Calculated properties

When ZnAlAsS [R3m] is calculated with MGGAC, the calculated min. direct gap is 2.498 eV.
We ran r2SCAN on BaCuBSe3 [C2/m] (under an applied pressure of 2 GPa) and found that its calculated min. direct gap is 0.930 eV.
We ran AM05 on strontium silver telluride (SrAg2Te2) [P-3m1] (lattice fixed to that of CaAg2Te2) and found that its calculated min. direct gap is 1.120 eV.
We ran HSE06@PBE on Ca2PCl [R-3m] and found that its calculated min. direct gap is 2.604 eV.
We ran DD-r2SCANH on magnesium zinc sulfide (MgZnS2) [P-4m2] (+1% (001) biaxial strain) and found that its calculated min. direct gap is 4.423 eV.
When Sr4As2ClBr [P2/m] (+1% (100) biaxial strain) is calculated with HISS, the calculated min. direct gap is 2.258 eV.
When Li2Ga2Se3Te [C2] is calculated with HSE06, the calculated min. direct gap is 2.922 eV.
We ran HSE06 on Hg2Zn6S5Se3 [P3m1] and found that its calculated min. direct gap is 0.883 eV and its hole effective mass mh* harmonically averaged over directions is 0.356 m_0.